DFT results

Crystal & Case & Functional & Remark & log10(R_Co(0001)/R_SiO$_{2}$) for uptake at 150 °C & log10(R_Co(0001)/R_SiO$_{2}$) for uptake at 250 °C \\
\hline
bare Co(0001) versus amorphous SiO2 with 4.1 OH per nm² & initial uptake of HfCl4 after the inhibitor butanal (100 Pa; a layer with a one-molecule gap in each cell wherever it stays), precursor at 10 Pa & transition-state theory on optB88-vdW//r²SCAN+rVV10 (no better than guessing on published processes) & r2SCAN+rVV10 missed its lab check on sticking probabilities; first steps on ideal surfaces, not a film's selectivity; one patch of a glass that a learned potential made; the slab has a lower form; this approach missed its lab check on selectivity; uptake on Co(0001) is rough & -10.9 & -9.6 \\